Computed values

r2SCAN predicts that Mn replacing Al at the θ-CuAl2(001)/WC-type TaN(0001) coincidence interface (Al-terminated CuAl2, N-terminated TaN) (solute at the most open of the Al sites, 1.08 nm² of interface per solute, matching 3:15 surface unit cells, rotated 15°, TaN at 0.1% and -3.7% strain) (remark: not checked against measurements; an idealized interface, with no sites tried inside the TaN) has a segregation energy relative to a substitutional site in bulk CuAl2 (negative = favorable segregation) of -0.41 eV.